First-principles data

compound  symmetry  case  method  E_vac − E_F [eV]
Nb2Ni  I4/mcm  (001) facet, no spin  DFT-r2SCAN  4.24
LuMgAu2Sn2  P-4m2  (112) facet  DFT-r2SCAN  4.17
Au2Be  I4/mmm  (107) surface  DFT-r2SCAN  5.05
Rb2GeH2  P-1  (001) facet  DFT-r2SCAN  2.30